Computed values

Q: What does r2SCAN give for an O atom (neighbours Ga at 1.89 Å (which has 4 O), Zn at 1.96 Å (4 O), Zn at 1.99 Å (4 O), Zn at 2.00 Å (4 O)) in InGaZnO4 (amorphous) (quenched, defect-free, sample ID 6) (remark: not checked against measurements; a learned potential made the glass)?
A: The initial-state O 1s core-level shift (CLS) from the mean O binding energy in the defect-free film is 0.78 eV.